O vacancy with added 2 H near the interface of SiO2 on the polar faces of 4H-SiC, 2.6 Å into the amorphous SiO2 from interface 1, the Si face, (0001), of 4H-SiC against SiO2 / HISS (remark: one site in one model; shallow levels aren't counted; includes a wider rearrangement of the stack; its rebonding leaves an atom further out short of a bond) / stable charge with the Fermi level at the VBM of 4H-SiC: 2 e / stable charge with the Fermi level at the CBM of 4H-SiC: 0.00 e